Relaxed structures from a DFT study of Nb on W's site beside F on Se's site in free-standing monolayer 2H-WSe2

They can include metastable forms and reference structures, such as a clean host or a free molecule. Learned potentials proposed many of the starting structures, and made any amorphous part.

A slab (FNbSe71W35, charge -1, net moment 1 μB), relaxed in HSE06:
108
Lattice="19.7233 0 0 -9.8616 17.0809 0 0 0 19" pbc="T T F"
Se -0.017 1.94 7.814
Se 16.357 1.873 7.77
Se -1.661 4.827 7.765
Se 3.293 1.909 7.873
Se 6.574 1.901 7.892
Se 9.85 1.898 7.892
Se 13.115 1.894 7.863
Se 1.668 4.717 7.874
Se 4.93 4.75 7.904
Se 8.209 4.751 7.902
Se 11.488 4.751 7.885
Se 14.772 4.758 7.856
Se -3.3 7.624 7.86
Se 0.01 7.596 7.88
Se 3.289 7.584 7.907
Se 6.57 7.596 7.914
Se 9.851 7.601 7.906
Se 13.136 7.606 7.885
Se -4.936 10.449 7.892
Se -1.641 10.445 7.887
Se 1.648 10.437 7.901
Se 4.93 10.436 7.915
Se 8.214 10.444 7.915
Se 11.497 10.448 7.905
Se -6.576 13.285 7.896
Se -3.286 13.285 7.892
Se 0.001 13.282 7.896
Se 3.287 13.278 7.901
Se 6.578 13.284 7.907
Se 9.859 13.293 7.912
Se -8.207 16.119 7.867
Se -4.922 16.129 7.885
Se -1.642 16.129 7.89
Se 1.635 16.124 7.886
Se 4.922 16.119 7.881
Se 8.228 16.122 7.865
W 17.977 2.907 9.343
W 3.296 0.009 9.537
W 6.58 -0.001 9.55
W 13.139 0.004 9.536
W 16.44 0.019 9.51
Nb 0.024 0.052 9.537
W 1.638 2.814 9.515
W 11.499 2.85 9.543
W 14.782 2.838 9.496
W -3.284 5.712 9.494
W -0.005 5.666 9.506
W 13.14 5.7 9.533
W -4.933 8.545 9.543
W -1.65 8.539 9.535
W 4.928 2.845 9.554
W 8.213 2.848 9.557
W 3.274 5.679 9.563
W 6.57 5.695 9.569
W 9.857 5.696 9.56
W 1.642 8.535 9.557
W 4.924 8.536 9.574
W 8.213 8.545 9.574
W 11.502 8.547 9.56
W -6.573 11.391 9.56
W -3.285 11.387 9.552
W -0.001 11.383 9.556
W 3.282 11.386 9.568
W 6.57 11.391 9.575
W 9.859 11.395 9.572
W -8.208 14.238 9.56
W -4.928 14.234 9.552
W -1.643 14.233 9.554
W 1.642 14.233 9.556
W 4.928 14.235 9.557
W 8.215 14.249 9.565
W -0.001 17.079 9.551
F 0.333 1.782 10.819
Se 16.495 1.926 11.129
Se -1.643 4.678 11.127
Se 3.271 1.895 11.199
Se 6.571 1.894 11.215
Se 9.864 1.898 11.21
Se 13.164 1.906 11.189
Se 1.601 4.692 11.191
Se 4.921 4.736 11.223
Se 8.218 4.742 11.223
Se 11.513 4.745 11.207
Se 14.806 4.738 11.159
Se -3.285 7.574 11.191
Se -0.014 7.556 11.186
Se 3.271 7.576 11.226
Se 6.57 7.59 11.234
Se 9.864 7.592 11.225
Se 13.154 7.587 11.207
Se -4.927 10.435 11.213
Se -1.645 10.426 11.209
Se 1.635 10.43 11.223
Se 4.924 10.439 11.233
Se 8.217 10.446 11.235
Se 11.508 10.443 11.225
Se -6.568 13.289 11.22
Se -3.286 13.284 11.214
Se -0.001 13.284 11.216
Se 3.286 13.292 11.223
Se 6.573 13.302 11.227
Se 9.863 13.306 11.223
Se -8.193 16.144 11.226
Se -4.931 16.138 11.206
Se -1.642 16.132 11.213
Se 1.648 16.138 11.21
Se 4.942 16.158 11.188
Se 8.21 16.179 11.216

A slab (FNbSe71W35, charge -2), relaxed in HSE06:
108
Lattice="19.7233 0 0 -9.8616 17.0809 0 0 0 19" pbc="T T F"
Se -1.671 4.838 7.748
Se -0.005 1.907 7.752
Se 16.405 1.888 7.798
Se 3.245 1.923 7.94
Se 6.571 1.897 7.91
Se 9.855 1.9 7.91
Se 13.131 1.894 7.874
Se 1.652 4.691 7.907
Se 4.92 4.741 7.928
Se 8.203 4.745 7.927
Se 11.487 4.748 7.901
Se 14.771 4.756 7.858
Se -3.301 7.627 7.861
Se 0.012 7.619 7.865
Se 3.284 7.565 7.927
Se 6.565 7.588 7.936
Se 9.848 7.595 7.923
Se 13.134 7.604 7.895
Se 1.655 10.444 7.91
Se 4.931 10.431 7.932
Se 8.212 10.44 7.934
Se 11.496 10.446 7.92
Se -4.935 10.451 7.898
Se -1.64 10.457 7.889
Se -6.572 13.286 7.91
Se -3.284 13.293 7.903
Se 0.007 13.29 7.905
Se 3.297 13.284 7.917
Se 6.585 13.286 7.932
Se 9.859 13.289 7.927
Se -8.214 16.124 7.907
Se -4.926 16.137 7.902
Se -1.64 16.134 7.907
Se 1.644 16.129 7.902
Se 4.936 16.126 7.893
Se 8.243 16.124 7.897
W -1.624 2.934 9.317
W 13.152 0.007 9.549
W 16.453 0.018 9.524
W 14.798 2.846 9.498
W -3.284 5.711 9.489
W -0.045 5.696 9.484
W 13.144 5.699 9.542
W -4.931 8.546 9.548
W -1.645 8.548 9.53
W 9.867 0 9.566
Nb 0.027 0.097 9.585
W 1.5 2.771 9.56
W 4.941 2.848 9.578
W 8.214 2.839 9.578
W 11.512 2.846 9.558
W 3.271 5.663 9.587
W 6.56 5.688 9.592
W 9.856 5.693 9.577
W 1.636 8.54 9.562
W 4.916 8.531 9.592
W 8.212 8.54 9.592
W 11.503 8.543 9.573
W -6.568 11.388 9.571
W -3.284 11.391 9.557
W 0.002 11.39 9.562
W 3.286 11.39 9.582
W 6.569 11.388 9.593
W 9.86 11.392 9.589
W -8.208 14.221 9.578
W -4.924 14.238 9.567
W -1.638 14.235 9.565
W 1.648 14.236 9.569
W 4.933 14.244 9.575
W 8.228 14.243 9.589
W -6.563 17.076 9.568
W -3.283 17.079 9.57
F 0.443 1.622 11.071
Se 16.574 1.959 11.097
Se -1.626 4.679 11.128
Se 3.241 1.907 11.2
Se 6.573 1.887 11.242
Se 9.875 1.897 11.227
Se 13.19 1.91 11.201
Se 1.541 4.689 11.201
Se 8.217 4.737 11.241
Se 11.52 4.743 11.219
Se 14.818 4.738 11.164
Se -3.276 7.572 11.187
Se -0.022 7.561 11.183
Se 3.255 7.568 11.238
Se 9.866 7.589 11.24
Se 13.16 7.585 11.215
Se -4.92 10.432 11.22
Se -1.644 10.427 11.21
Se 1.633 10.433 11.23
Se 4.92 10.435 11.249
Se 11.513 10.439 11.236
Se -6.561 13.282 11.233
Se -3.281 13.284 11.223
Se 0.003 13.285 11.226
Se 3.29 13.296 11.237
Se 6.575 13.301 11.243
Se 9.868 13.296 11.247
Se -8.185 16.12 11.243
Se -4.926 16.135 11.232
Se -1.636 16.131 11.227
Se 1.659 16.141 11.221
Se 4.955 16.17 11.205
Se 8.211 16.18 11.241
Se 4.911 4.729 11.252
Se 6.564 7.587 11.252
Se 8.217 10.442 11.251

A slab (FNbSe71W35), relaxed in rev-vdW-DF2:
108
Lattice="19.8263 0 0 -9.9132 17.1701 0 0 0 19" pbc="T T F"
Se -0.001 1.938 7.736
Se 3.311 1.924 7.839
Se 16.515 1.924 7.841
Se -1.677 4.775 7.83
Se 1.676 4.775 7.829
Se -8.248 16.191 7.826
Se 8.247 16.191 7.827
Se 6.61 1.915 7.885
Se 9.914 1.913 7.897
Se 13.217 1.915 7.887
Se 4.964 4.775 7.883
Se 8.264 4.774 7.898
Se 11.563 4.773 7.899
Se 14.863 4.775 7.885
Se -3.311 7.632 7.882
Se 0 7.634 7.867
Se 3.311 7.633 7.881
Se 6.613 7.634 7.897
Se 9.913 7.633 7.903
Se 13.214 7.633 7.898
Se -4.958 10.49 7.893
Se -1.653 10.493 7.885
Se 1.654 10.493 7.885
Se 4.958 10.491 7.893
Se 8.262 10.492 7.898
Se 11.564 10.492 7.898
Se -6.608 13.346 7.885
Se 6.608 13.347 7.885
Se -3.304 13.353 7.886
Se 0 13.354 7.888
Se 3.304 13.353 7.887
Se 9.913 13.352 7.889
Se -4.949 16.215 7.872
Se -1.649 16.218 7.886
Se 1.65 16.218 7.887
Se 4.949 16.215 7.874
Nb 0 0.038 9.488
W 3.289 0.015 9.525
W 16.537 0.015 9.527
W -1.623 2.862 9.464
W 1.623 2.862 9.463
W 0 5.693 9.517
W 6.606 0.004 9.561
W 9.913 0 9.571
W 13.22 0.004 9.562
W 4.939 2.863 9.556
W 8.256 2.865 9.575
W 11.571 2.865 9.576
W 14.887 2.863 9.558
W -3.295 5.717 9.556
W 3.295 5.717 9.555
W 6.607 5.725 9.576
W 9.913 5.724 9.583
W 13.22 5.725 9.577
W -4.953 8.581 9.574
W -1.652 8.577 9.558
W 1.652 8.577 9.558
W 4.953 8.581 9.574
W 8.26 8.587 9.583
W 11.566 8.587 9.583
W -6.607 11.447 9.575
W -3.303 11.445 9.57
W 0 11.443 9.566
W 3.303 11.445 9.57
W 6.607 11.447 9.575
W 9.913 11.45 9.577
W -8.258 14.318 9.558
W -4.96 14.311 9.561
W -1.653 14.309 9.567
W 1.653 14.309 9.568
W 4.96 14.311 9.562
W 8.257 14.317 9.559
F 0 1.963 10.676
Se 3.23 1.916 11.198
Se 6.588 1.908 11.244
Se 13.238 1.909 11.246
Se 16.597 1.916 11.2
Se -1.624 4.715 11.202
Se 1.625 4.715 11.201
Se 4.941 4.764 11.243
Se 14.885 4.764 11.244
Se -3.293 7.618 11.245
Se 0 7.594 11.221
Se 3.293 7.617 11.244
Se -1.649 10.483 11.245
Se 1.649 10.482 11.245
Se -6.612 13.366 11.246
Se -3.309 13.359 11.247
Se 0 13.353 11.247
Se 3.309 13.359 11.247
Se 6.612 13.366 11.247
Se 9.913 13.374 11.242
Se -4.979 16.234 11.226
Se -1.659 16.218 11.247
Se 1.658 16.218 11.248
Se 4.979 16.234 11.227
Se -8.267 16.252 11.228
Se 8.268 16.251 11.229
Se 9.913 1.908 11.254
Se 8.256 4.768 11.26
Se 11.57 4.768 11.261
Se 6.603 7.631 11.259
Se 9.913 7.633 11.264
Se 13.223 7.631 11.26
Se -4.952 10.493 11.254
Se 4.952 10.492 11.254
Se 8.26 10.5 11.26
Se 11.566 10.5 11.26

A slab (FNbSe71W35, charge -1, net moment 1 μB), relaxed in rev-vdW-DF2:
108
Lattice="19.8263 0 0 -9.9132 17.1701 0 0 0 19" pbc="T T F"
Se -0.011 1.945 7.776
Se 13.193 1.907 7.846
Se 16.464 1.897 7.762
Se 1.675 4.741 7.846
Se -1.675 4.835 7.751
Se 14.853 4.781 7.84
Se -3.316 7.657 7.842
Se -8.247 16.202 7.842
Se 8.273 16.206 7.839
Se 3.309 1.917 7.851
Se 6.611 1.909 7.871
Se 9.906 1.909 7.874
Se 4.958 4.771 7.881
Se 8.256 4.773 7.883
Se 11.553 4.774 7.868
Se 0.009 7.635 7.853
Se 3.308 7.62 7.88
Se 6.607 7.633 7.89
Se 9.907 7.638 7.886
Se 13.208 7.643 7.868
Se -4.959 10.501 7.872
Se -1.649 10.498 7.863
Se 1.658 10.491 7.873
Se 4.958 10.489 7.888
Se 8.261 10.497 7.891
Se 11.561 10.5 7.884
Se 3.307 13.349 7.874
Se -6.606 13.352 7.873
Se -3.301 13.354 7.87
Se 0.003 13.352 7.871
Se 6.615 13.353 7.881
Se 9.915 13.362 7.888
Se -4.945 16.213 7.863
Se -1.648 16.214 7.869
Se 1.648 16.211 7.864
Se 4.952 16.208 7.857
W 18.111 2.913 9.355
W 3.312 0.005 9.532
W 13.213 0.004 9.534
W 16.534 0.021 9.505
Nb 0.024 0.055 9.53
W 1.632 2.827 9.505
W 11.566 2.863 9.546
W 14.867 2.854 9.501
W -3.298 5.737 9.499
W -0.011 5.693 9.496
W 13.213 5.728 9.537
W -4.955 8.587 9.545
W -1.656 8.582 9.531
W 1.651 8.579 9.549
W -3.299 11.446 9.549
W -3.298 17.168 9.549
W 4.955 2.858 9.551
W 8.258 2.861 9.558
W 3.291 5.706 9.557
W 6.605 5.722 9.567
W 9.911 5.724 9.561
W 4.95 8.579 9.567
W 8.258 8.589 9.571
W 11.565 8.59 9.561
W -6.604 11.45 9.559
W 0.002 11.442 9.55
W 3.302 11.445 9.56
W 6.606 11.45 9.568
W 9.914 11.454 9.568
W -8.247 14.313 9.556
W -4.951 14.308 9.55
W -1.649 14.307 9.551
W 1.654 14.307 9.551
W 4.957 14.31 9.551
W 8.261 14.325 9.559
W 0.002 17.167 9.55
F 0.312 1.79 10.846
Se 16.6 1.935 11.148
Se 3.277 1.906 11.21
Se 6.604 1.902 11.234
Se 9.919 1.906 11.231
Se 13.24 1.913 11.212
Se -1.641 4.698 11.151
Se 1.605 4.713 11.204
Se 4.945 4.759 11.239
Se 8.261 4.766 11.243
Se 11.575 4.768 11.23
Se 14.888 4.762 11.186
Se -3.296 7.613 11.211
Se -0.011 7.592 11.198
Se 3.288 7.614 11.238
Se 6.604 7.629 11.249
Se 9.916 7.632 11.244
Se 13.225 7.627 11.229
Se -4.948 10.489 11.232
Se -1.649 10.479 11.225
Se 1.647 10.483 11.235
Se 4.951 10.492 11.245
Se 8.261 10.501 11.249
Se 11.57 10.499 11.243
Se -6.6 13.359 11.238
Se -3.3 13.353 11.231
Se 0.003 13.351 11.231
Se 3.307 13.361 11.236
Se 6.61 13.371 11.239
Se 9.917 13.376 11.238
Se -8.238 16.23 11.24
Se -4.957 16.223 11.223
Se -1.649 16.214 11.231
Se 1.662 16.22 11.227
Se 4.975 16.243 11.203
Se 8.258 16.263 11.231

A slab (FNbSe71W35, charge -2), relaxed in rev-vdW-DF2:
108
Lattice="19.8263 0 0 -9.9132 17.1701 0 0 0 19" pbc="T T F"
Se -0.011 1.912 7.694
Se 16.504 1.905 7.825
Se -1.674 4.83 7.782
Se 6.604 1.906 7.922
Se 9.907 1.909 7.929
Se 13.204 1.904 7.895
Se 1.667 4.717 7.918
Se 4.953 4.768 7.938
Se 8.251 4.768 7.945
Se 11.552 4.77 7.922
Se 14.852 4.777 7.88
Se 0.013 7.649 7.882
Se 3.303 7.609 7.936
Se 9.903 7.634 7.942
Se 13.207 7.641 7.916
Se -3.314 7.656 7.883
Se -4.959 10.502 7.918
Se -1.649 10.506 7.908
Se 1.662 10.497 7.925
Se 4.958 10.486 7.946
Se 8.257 10.495 7.95
Se 11.559 10.5 7.938
Se -6.607 13.358 7.927
Se -3.303 13.362 7.921
Se 0.005 13.358 7.921
Se 3.312 13.352 7.931
Se 6.619 13.357 7.944
Se 9.911 13.359 7.938
Se -8.266 16.217 7.925
Se -4.956 16.225 7.917
Se -1.651 16.219 7.926
Se 1.651 16.213 7.919
Se 4.959 16.21 7.905
Se 8.286 16.213 7.91
Se 3.242 1.946 7.97
Se 6.603 7.629 7.951
W -1.587 2.908 9.369
W 14.879 2.86 9.542
W -3.298 5.729 9.534
W -0.032 5.717 9.523
W 6.608 0.001 9.606
W 9.918 -0.001 9.604
W 13.223 0.004 9.586
W 16.536 0.017 9.555
Nb 0.016 0.15 9.607
W 1.43 2.789 9.578
W 8.254 2.85 9.615
W 4.974 2.867 9.609
W 11.574 2.857 9.598
W 3.301 5.702 9.617
W 6.597 5.718 9.627
W 9.912 5.721 9.616
W 13.218 5.725 9.583
W -4.951 8.586 9.588
W -1.65 8.585 9.569
W 1.646 8.58 9.596
W 4.941 8.576 9.626
W 8.257 8.586 9.628
W 11.565 8.587 9.612
W -6.601 11.449 9.608
W -3.3 11.449 9.595
W 0.002 11.448 9.598
W 3.303 11.448 9.616
W 6.604 11.45 9.626
W 9.912 11.455 9.623
W -8.256 14.298 9.612
W -4.952 14.317 9.603
W -1.647 14.308 9.602
W 1.655 14.309 9.604
W 4.958 14.319 9.608
W 8.273 14.318 9.62
W -6.606 17.164 9.6
F 0.402 1.636 11.192
Se 3.224 1.933 11.233
Se 16.667 1.958 11.159
Se -1.621 4.69 11.187
Se 14.898 4.759 11.229
Se -3.289 7.605 11.248
Se -0.016 7.593 11.241
Se 6.601 1.897 11.302
Se 9.925 1.906 11.284
Se 13.261 1.915 11.26
Se 1.561 4.705 11.252
Se 4.939 4.755 11.304
Se 8.261 4.761 11.297
Se 11.582 4.765 11.278
Se 3.274 7.609 11.293
Se 6.599 7.627 11.306
Se 9.918 7.629 11.297
Se 13.232 7.624 11.274
Se -4.945 10.486 11.278
Se -1.651 10.478 11.267
Se 1.643 10.485 11.283
Se 4.947 10.491 11.302
Se 8.26 10.499 11.305
Se 11.573 10.496 11.293
Se -6.598 13.357 11.289
Se -3.301 13.354 11.28
Se 0.003 13.353 11.282
Se 3.308 13.364 11.29
Se 6.611 13.374 11.295
Se 9.918 13.37 11.302
Se -8.246 16.222 11.286
Se -4.96 16.225 11.287
Se -1.649 16.215 11.282
Se 1.667 16.223 11.277
Se 4.983 16.251 11.26
Se 8.261 16.273 11.284
